First-principles data

SiC (silicon carbide) (space group P6₃mc, #186), N_Si at a 30° Si-core Shockley partial on the (0001) basal plane, 4H polytype, Burgers vector 1/3⟨1-100⟩, line along ⟨11-20⟩, glide plane (0001), core structure: glide set, with its core atoms paired along the line, one defect per 12.3 Å of line / dielectric-dependent r2SCAN hybrid on r2SCAN geometries (remark: the same calculation in r2SCAN missed its lab check in Si) / defect–dislocation interaction energy at EF = Eg/2 above the VBM, attraction counted as positive, charge 0 at the core and +1 in bulk: 3.34 eV